First-principles data

Task: estimate the r2SCAN result for S on Sb's site in zinc-blende GaSb [F-43m] (charge +1).
Answer: S self-force constant (same in all directions) 5.0 eV/Å²